DFT results

[GGA-PBEsol] copper in #225, P randomly substituted for Cu, 5.8 defects per 100 lattice sites: typical distance from P to the nearest P = 3.40 Å, typical distance from P to the nearest Cu = 2.42 Å, typical distance from Cu to the nearest Cu = 2.50 Å
[GGA-PBEsol] Cu80P20 as a non-crystalline solid, quenched from the melt (remark: a learned potential made the glass): typical distance from P to the nearest P = 3.55 Å, typical distance from P to the nearest Cu = 2.26 Å, typical distance from Cu to the nearest Cu = 2.45 Å